First-principles data

crystal & case & theory & remark & log10 of the zero-point-corrected forward rate per second (at 125 °C) & log10 of the zero-point-corrected forward rate per second (at 400 °C) & log10 of the zero-point-corrected reverse rate per second (at 125 °C) & log10 of the zero-point-corrected reverse rate per second (at 400 °C) \\
\hline
oxygen vacancy near the Al$_2$O$_3$/Al$_{0.25}$Ga$_{0.75}$N(0001) interface & 1.1 Å into the amorphous Al2O3 from interface 2, the N face, (000-1), of Al0.25Ga0.75N against Al2O3, total charge +2, reaction: among the atoms of H in the O vacancy + H on a nearby anion, a step that breaks Al-O, Al-O, O-Al and O-H and forms O-H & HISS + transition-state theory with a kT/h prefactor & one path at one site in one model; a more direct path may be much lower; not checked against measurements & -9.4 & -0.1 & -15.3 & -3.5 \\